Simulation summary

Within r²SCAN+rVV10, CsAgCl2 (Cmcm) is found to have an electron DOS mass mde of 0.41 m0, an effective density of states at the conduction band edge at room temperature of 6.6e+18 per cm³, an energy separation to the next conduction band of 1.13 eV, a hole effective mass mh* of 1.5 m0, a hole DOS mass mdh of 5.6 m0 and a 300 K effective density of valence-band states NV of 3.4e+20 per cm³.
ordered Cs0.4Rb0.6F (C2/m) was studied in r²SCAN, where its electron DOS mass mde equals 0.50 m0, its effective density of states at the conduction band edge at room temperature equals 8.9e+18 per cm³, its energy separation to the next conduction band equals 1.20 eV, its hole effective mass mh* equals 19 m0, its hole DOS mass mdh equals 19 m0 and its 300 K effective density of valence-band states NV equals 2.1e+21 per cm³.
Within r²SCAN, CmVO4 (I4_1/amd) is found to have an electron DOS mass mde of 1.2 m0, an effective density of states at the conduction band edge at room temperature of 3.5e+19 per cm³, a separation between the lowest conduction band and the next one of the same spin of 0.53 eV, a hole effective mass mh* of 10 m0, a hole DOS mass mdh of 13 m0 and a 300 K effective density of valence-band states NV of 1.2e+21 per cm³.
Within r²SCAN, Na2LiAlAs2 (Ibam) is found to have an electron DOS mass mde of 0.81 m0, an effective density of states at the conduction band edge at room temperature of 1.8e+19 per cm³, an energy separation to the next conduction band of 0.68 eV, a hole effective mass mh* of 0.94 m0, a hole DOS mass mdh of 2.3 m0 and a 300 K effective density of valence-band states NV of 8.8e+19 per cm³.
Within r²SCAN, Cs2Be3Se4 (Ibam) is found to have an electron DOS mass mde of 0.47 m0, an effective density of states at the conduction band edge at room temperature of 8.2e+18 per cm³, an energy separation to the next conduction band of 0.52 eV, a hole effective mass mh* of 1.4 m0, a hole DOS mass mdh of 1.6 m0 and a 300 K effective density of valence-band states NV of 4.9e+19 per cm³.
argyrodite-type Ag7TaS6 (Pc) was studied in r²SCAN, where its electron DOS mass mde equals 0.30 m0, its effective density of states at the conduction band edge at room temperature equals 4.1e+18 per cm³, its energy separation to the next conduction band equals 0.50 eV, its hole effective mass mh* equals 1.3 m0, its hole DOS mass mdh equals 2.1 m0 and its 300 K effective density of valence-band states NV equals 7.4e+19 per cm³.
Within r²SCAN, LaCuSnS3 (Pnma) is found to have an electron DOS mass mde of 0.96 m0, an effective density of states at the conduction band edge at room temperature of 2.4e+19 per cm³, an energy separation to the next conduction band of 0.00 eV, a hole effective mass mh* of 0.38 m0, a hole DOS mass mdh of 0.57 m0 and a 300 K effective density of valence-band states NV of 1.1e+19 per cm³.
Ac2MnPuS6 (R-3) was studied in r²SCAN, where its electron DOS mass mde equals 5.7 m0, its effective density of states at the conduction band edge at room temperature equals 3.4e+20 per cm³, its separation between the lowest conduction band and the next one of the same spin equals 0.06 eV, its ΔE from CBM to opposite-spin CBM equals 1.28 eV, its hole effective mass mh* equals 2.5 m0 and its hole DOS mass mdh equals 2.5 m0.
Th3Am2O9 (I-4m2) was studied in r²SCAN, where its electron DOS mass mde equals 5.2 m0, its effective density of states at the conduction band edge at room temperature equals 3e+20 per cm³, its separation between the lowest conduction band and the next one of the same spin equals 0.58 eV, its ΔE from CBM to opposite-spin CBM equals 0.92 eV, its hole effective mass mh* equals 4.3 m0 and its hole DOS mass mdh equals 4.5 m0.
BaZrWN4 (P21/m) was studied in r²SCAN, where its electron DOS mass mde equals 2.3 m0, its effective density of states at the conduction band edge at room temperature equals 8.7e+19 per cm³, its energy separation to the next conduction band equals 0.10 eV, its hole effective mass mh* equals 1.6 m0, its hole DOS mass mdh equals 4.0 m0 and its 300 K effective density of valence-band states NV equals 2e+20 per cm³.
Within r²SCAN, Na2ThP2 (P-3m1) is found to have an electron DOS mass mde of 2.7 m0, an effective density of states at the conduction band edge at room temperature of 1.1e+20 per cm³, an energy separation to the next conduction band of 0.74 eV, a hole effective mass mh* of 1.2 m0, a hole DOS mass mdh of 6.4 m0 and a 300 K effective density of valence-band states NV of 4.1e+20 per cm³.
Within r²SCAN+U, NaBiCo2F8 (Cmmm) is found to have an electron DOS mass mde of 18 m0, an effective density of states at the conduction band edge at room temperature of 1.9e+21 per cm³, a separation between the lowest conduction band and the next one of the same spin of 0.09 eV, a hole DOS mass mdh of 32 m0, a 300 K effective density of valence-band states NV of 4.5e+21 per cm³ and a ΔE to next VB (same spin) of 0.11 eV.